- NaSbSeS (P2/m): PET-OMat-S (machine-learned potential) G_VRH 21.62 GPa, E_Hill 54.59 GPa, highest zone-center phonon frequency of the computed cell 218.1 cm-1, isotropic Poisson ratio (VRH) 0.263, speed of sound (longitudinal, polycrystalline) 3.973 km/s, shear sound speed (polycrystalline) 2.254 km/s
- Au7Mn (I4/mmm), neutral vacant Au site (site 2 of 3), 32-atom cell, Au-rich: HSE06 (remark: doubtful: it includes the strain energy of another functional's geometry) E_form 0.5 eV
- Zn2ScSbO6 (R3), neutral vacant Sb site, 40-atom cell: r2SCAN theoretical max. energy gap near EF 2.367 eV, theoretical ε(lowest unoccupied) − ε(highest occupied) 0.201 eV
- Ti2SnN (P63/mmc): r2SCAN DOS near EF (about ±0.4 eV) 0.631 states/eV per atom
- InAt3 (C2/m), sheet, 2 layers: r2SCAN+SOC theoretical smallest direct gap 1.025 eV
- Al2MgO4 spinel (Fd-3m), Mg-site Cu, 1 in 8: r2SCAN (remark: doubtful: the run may have ended in a false, metastable or unconverged electronic or spin state) maximum atom-resolved spin moment 0.670 μB
- Ba4PBiO (I4mm): r2SCAN electron band mass 0.26 m_0
- IrCa6Sr2(111) slab (Fm-3m), 6.5 Å film: r2SCAN+SOC (remark: doubtful: it includes the strain energy of another functional's geometry) surface energy σ 0.4 J m⁻²
- IrFe4Cr (F-43m), Ir-site Co, 1 in 4: SCAN+rVV10 (remark: doubtful: it includes the strain energy of another functional's geometry) substitution energy E_sub 0.7 eV
- Pt3Mo(110) slab (Pmmm), 4.5 Å film: PBEsol+DMFT long-time d-shell moment in the paramagnet (maximum over sites) 0.166 μB, instantaneous d-shell moment (maximum over sites) 1.814 μB, mass enhancement factor 1.062
- H2MnPO5 (P-1): HSE06 net spin magnetization integrated over the cell 16 μB, maximum atom-resolved spin moment 3.476 μB
- Sn2Sc6N(111) slab (Fm-3m), 20.5 Å film: r2SCAN theoretical energy band gap 0.0 eV